Calculated properties

The V_As defect in GaAs (charge 0, spin 1/2, about Cs symmetry, nucleus: As with 4 Ga at 2.45 to 2.46 Å, 6.28 Å from the atom with the most spin, mean of 2 alike) was studied in PBEsol on HSE06 geometries (remark: this charge is never the stable one; rough, as it's sensitive to the k-mesh), where its quadrupole coupling constant e²qQ/h of ⁷⁵As equals 9.09 MHz.